DFT results

When the reaction Ru(chd)(CO)3 → Ru(chd)(CO)2* + CO* (Ru(chd)(CO)3 = tricarbonyl(1,3-cyclohexadiene)ruthenium) at a full inhibitor layer of acetic acid (bound by AcOH → C2H3O2* + ½ H2; 6.7 per nm²), less one molecule per cell, on clean (111) surface of copper (surface cell area 1.48 nm², p = 10 Pa) is calculated with transition-state theory on r2SCAN+rVV10 (remark: not checked against measurements; an unconfirmed saddle; the product can fall back, so it assumes a further step that takes 1 s; with estimated vibrations), the log10 of the net rate per site in s⁻¹, ignoring competing reactions (150 °C) is -15.8, the log10 of the net rate per site in s⁻¹, ignoring competing reactions (250 °C) is -15.5 and the log10 of the net rate per site in s⁻¹, ignoring competing reactions (350 °C) is -15.3.
When the reaction Mo(CO)6 → Mo(CO)5* + CO* at a full inhibitor layer of benzenethiol (bound by PhSH → C6H5S* + ½ H2; 2.8 per nm²), less one molecule per cell, on clean TiN(100) (surface cell area 1.78 nm², p = 10 Pa) is calculated with transition-state theory on r2SCAN+rVV10 (remark: not checked against measurements; its electronic state is in doubt; the inhibitors move aside, over an unknown barrier; the product can fall back, so it assumes a further step that takes 1 s; with estimated vibrations), the log10 of the net rate per site in s⁻¹, ignoring competing reactions (150 °C) is -4.3, the log10 of the net rate per site in s⁻¹, ignoring competing reactions (250 °C) is -6.5 and the log10 of the net rate per site in s⁻¹, ignoring competing reactions (350 °C) is -8.0.
We ran rev-vdW-DF2//r2SCAN+rVV10 on the reaction Ge2H6 → Ge2H5* + H* (with the H going to the surface's O) on amorphous HfO2 with 6.7 OH per nm² (1.19 nm² cell) (remark: not checked against measurements; one patch of a glass that a learned potential made; other bonds change too) and found that its reaction energy (from the separated reactants to the adsorbed products, with the surface annealed) is -0.10 eV.
We ran optB88-vdW//r2SCAN+rVV10 on the reaction Mo(MeCp)(CO)2(NO) → Mo(MeCp)(CO)(NO)* + CO* (Mo(MeCp)(CO)2(NO) = dicarbonyl(methylcyclopentadienyl)(nitrosyl)molybdenum) at a full inhibitor layer of butanethiol (bound by BuSH → C4H9S* + ½ H2; 6.1 per nm²) on bare W(110) (1.48 nm² cell) (remark: not checked against measurements; the inhibitors move aside, over an unknown barrier; the top may be a constrained point on the way into the layer) and found that its transition-state energy (relative to the separated reactants) is 4.81 eV and its shift of the transition-state energy by the inhibitor (inhibited less uninhibited surface, each at its best site) is 10.38 eV.